Computed values

[r2SCAN+rVV10] ordered Hg0.4Cd0.4Zn0.2Se (I-4m2) (remark: without LO-TO splitting): highest optical phonon frequency at Γ = 207 cm⁻¹